Simulation summary

Task: estimate the r²SCAN result for tetragonal CoFeNiPd (P4mm).
Answer: unit cell dimension a 2.586 angstrom and c-axis length 7.288 angstrom

Q: What does TM give for rhombohedral F2HLi (R-3m)?
A: The computed band gap is 7.98 eV.

Q: What does BEEF-vdW give for a neutral Pt self-interstitial in monoclinic B2Ba2CaPt7 (C2/m) (36-atom cell, from the pure elements) (remark: doubtful: it includes the strain energy of another functional's geometry)?
A: The E_f is 4.24 eV.

Q: What does r²SCAN give for an Ag-on-W substitution in triclinic copper tungstate (1 in 4) (remark: not the ground state)?
A: The unit cell dimension a is 4.608 angstrom, the lattice parameter b is 4.941 angstrom, the c-axis length is 5.751 angstrom, the mean dopant–neighbour distance over the 6 closest atoms is 2.068 angstrom and the change in average atomic volume is -2.558 %.

Task: estimate the HSE result for the (100) face of orthorhombic AlPt2 (Pnma) (10.8 Å film).
Answer: computed band gap 0.00 eV

Q: What does HISS+SOC give for the (100) face of orthorhombic PtRb2Te2 (Immm) (4.0 Å film)?
A: The computed min. direct gap is 0.966 eV.

Task: estimate the r²SCAN result for Cr2AlC (R3m).
Answer: N(E) within ~0.4 eV of E_F 0.805 states/eV per atom

Task: estimate the GGA-PBEsol result for a (100)-oriented slab of HfZn4Zr (about 8 Å thick ({11-20} on the underlying hexagonal axes), with Li for the outermost Zn).
Answer: work function φ 3.97 eV

Task: estimate the GGA-PBEsol result for a neutral Mn vacancy defect (next to 8 Al and 6 Mn) in tetragonal Al4FeMn3 (P4/mmm) (32-atom cell, from the pure elements).
Answer: E_f 0.80 eV

Task: estimate the SOGGA11 result for a S-on-As substitution in tetragonal AgAs2LiRa (I-4m2) (1 in 10).
Answer: N(E) within ~0.4 eV of E_F 0.222 states/eV per atom

Q: What does r²SCAN give for a neutral Ag vacancy defect (8-fold site) in tetragonal Ag3AlCa2Ga4 (P-4m2) (30-atom cell)?
A: The mean outward relaxation of the nearest neighbours around the defect is -0.099 angstrom and the maximum atomic displacement in the host lattice is 0.227 angstrom.

Q: What does HSE give for Sn substituting for Sb (4-fold site) in La2IrNi4Sb3 (P-4m2) (16.7% Sn)?
A: The N(E) within ~0.4 eV of E_F is 0.627 states/eV per atom.

Q: What does HSEsol+SOC give for the (010) face of monoclinic AuV (P2_1/m) (4.1 Å film)?
A: The computed band gap is 0.00 eV.

Task: estimate the GGA-PBEsol result for a Ge-on-As substitution (next to 3 Ir and 6 Zr) in trigonal AsIrZr (P31m) (1 in 9) (remark: doubtful: the average over energy may be far from the value at the Fermi level itself, and can even change the other way).
Answer: N(E) within ~0.4 eV of E_F 0.605 states/eV per atom

Task: estimate the HSE03+SOC result for a free-standing 2D crystal of rhombohedral tantalum ditelluride (R3m) (1 layer).
Answer: work function φ 4.96 eV

Q: What does r²SCAN give for triclinic Ca2Cl2NiO10Te4 (P-1)?
A: The maximum site-projected spin moment is 1.644 μB.

Task: estimate the HSE result for the (010) face of orthorhombic Br3K2Tl (Immm) (13.1 Å film).
Answer: computed min. direct gap 4.854 eV

Task: estimate the r²SCAN result for an Ir-on-Co substitution (next to 8 Co and 4 Cr) in tetragonal Co3Cr (P4/mmm) (1 in 24) (remark: doubtful).
Answer: ΔE_sub -1.08 eV

Task: estimate the r²SCAN result for the (001) face of orthorhombic VW (Imma) (13.0 Å film).
Answer: γ_surf 3.16 J/m^2

Q: What does TASK give for the (001) face of tetragonal AsCr2 (P4/nmm) (12.4 Å film) (remark: doubtful)?
A: The work function φ is 3.49 eV.

Q: What does GGA-PBEsol give for a neutral In vacancy in Ca5In2 (C2/c) (28-atom cell, In-rich)?
A: The E_f is 2.11 eV.

Task: estimate the HSE result for monoclinic Cd4S7SeSn2 (Pm).
Answer: average nearest-neighbor distance around Se (CN = 3) 2.609 angstrom and average nearest-neighbor distance around S (CN = 3) 2.505 angstrom

Task: estimate the r2SCAN+rVV10 result for trigonal AgAu2CoIn (P3m1).
Answer: N(E) within ~0.2 eV of E_F 0.374 states/eV per atom, spin polarization near E_F -22.08 % and maximum site-projected spin moment 1.991 μB

Q: What does GGA-PBEsol give for a neutral Si vacancy defect in monoclinic tricopper silicide (C2/m) (32-atom cell)?
A: The N(E) within ~0.4 eV of E_F is 0.296 states/eV per atom.